Simulation summary

crystal & space group & case & functional & volume [Å³/atom] \\
\hline
Zn3S2Se & I-4m2 & -0.5% biaxial strain in the (100) plane & Stillinger-Weber (force field) & 20.8 \\